| compound | symmetry | functional | volume [Å^3/atom] |
|---|---|---|---|
| Mg3Pt4Zn | #123 | DFT (PBEsol) | 14.9 |
| LaTeI | #14 | r²SCAN+D4 | 39.7 |